DFT results

Formula & Symmetry & Case & Theory & Formation energy from the elements [eV atom⁻¹] \\
\hline
Ni3Al2 & I4/mmm & - & r2SCAN meta-GGA & -0.54 \\
NbPt2 & Immm, no. 71 & - & r2SCAN meta-GGA & -0.77 \\
Hf3PtB4 & P-6m2, no. 187 & - & r2SCAN meta-GGA & -0.96 \\
HfNiH3 & Pnma, no. 62 & - & r2SCAN meta-GGA & -0.36 \\
Nb6I13F & Cmc2_1, no. 36 & - & r2SCAN+rVV10 & -0.77 \\
Hf4AlPb2N2 & P-6m2, no. 187 & non-spin-polarized & r2SCAN+rVV10 & -0.97 \\
Sr5Pt4Sb4Cl2 & R-3m, no. 166 & - & r2SCAN+rVV10 & -1.40 \\
ZnAl2SiAs4 & P222_1, no. 17 & - & HSE06 hybrid DFT & -0.43 \\
LiPdH & P4/mmm & - & r2SCAN+rVV10 & -0.39 \\
ZrTiGe & P4/nmm, no. 129 & - & r2SCAN meta-GGA & -0.84 \\
Pb15Zr16PoO48 & Cm, no. 8 & - & r2SCAN meta-GGA & -2.68 \\
Mg3Te2I2 & P-3m1 & - & r2SCAN meta-GGA & -1.10 \\
YScAl & Pnma, no. 62 & non-spin-polarized & r2SCAN meta-GGA & -0.34 \\
GaTeCl & Pnma & - & r2SCAN+rVV10 & -0.86 \\
Ti4Pt4AlGe3 & P-43m, no. 215 & - & r2SCAN meta-GGA & -0.94 \\
PdIn14Ge6S28 & P-1 & - & r2SCANh & -0.57 \\
La2Zn2O5 & Ima2, no. 46 & - & r2SCAN meta-GGA & -2.72 \\
Rh3SbTe2 & P6_3/mmc, no. 194 & - & r2SCAN+rVV10 & -0.41 \\
KW2O4F5 & P2/c, no. 13 & - & HSE06+D3 & -2.51 \\
La4MgNi & F-43m, no. 216 & - & DFT (PBEsol) & -0.15 \\
WMn3B4 & Pm, no. 6 & - & r2SCAN meta-GGA & -0.44 \\
Pd2CuHg2 & I4/mmm & - & r2SCAN meta-GGA & -0.11 \\
NaCu2Ta4O12 & Immm, no. 71 & - & r2SCAN meta-GGA & -2.56 \\
SrAc2O4 & I-42d, no. 122 & - & r2SCAN meta-GGA & -3.35 \\
Chevrel-phase Mo3S4 & - & non-spin-polarized & r2SCAN meta-GGA & -0.79 \\
CaNi3Rh2 & P6/mmm & - & r2SCAN meta-GGA & -0.09 \\
TlIn5GaO9F3 & P1, no. 1 & - & r2SCAN+rVV10 & -1.99 \\
La2ZnO4 & P4_2/ncm, no. 138 & - & r2SCAN meta-GGA & -3.05 \\
PdPtGa2Al & P3m1, no. 156 & - & r2SCAN meta-GGA & -0.72 \\
NaTiSe4 & P2_1/c, no. 14 & - & r2SCAN meta-GGA & -1.01 \\
Cu2Nb2Se3S & P21/c & no spin & r2SCAN+rVV10 & -0.79 \\
BaSiTeO6 & P312, no. 149 & - & r2SCAN+rVV10 & -2.35 \\